{"compound": "aminated m-HfO2(001) surface with 3.8 bridging NH2 and 3.8 bridging OH groups per nm², following uptake of 7.6 HF molecules per nm²", "system": "1.05 nm² cell", "method": "r2SCAN+rVV10", "remark": "a rebuilt layer, which a real surface needn't reach; from a provisional projection; the starting surface has a lower form", "mean ICOHP per F-Hf bond, added F with 2 Hf neighbors [eV]": -3.61, "⟨ICOBI⟩(F–Hf), added F, CN_Hf = 2": 0.36}